B3LYP-D4/C-PCM gives the first TS on the Si–Ge cleavage pathway for F⁻ attack on the SiGe model cluster SiH$_{2}$(GeH$_{3}$)-GeH$_{3}$ in aqueous solution (1 further explicit water, etchant at 1 mol/L, associative path; at this point: Si-F forms) a d(Si–Ge) for the bond to the leaving group of 2.382 Å, an imaginary frequency magnitude of 90 cm^-1, an incipient Si–F bond length of 2.399 Å and an angle θ between the incipient bond and the bond to the leaving group (LG) of 77 °. B3LYP-D4/C-PCM predicts that intermediate II of the aqueous-phase hydrolysis of Si–Ge in Si(GeH$_{3}$)(OH)$_{2}$–GeH$_{3}$ (SiGe cluster) (6 further explicit waters, in pure water, associative path; at this point: with the bond broken and a new group on the center) has a d(Si–Ge) for the bond to the leaving group of 4.126 Å.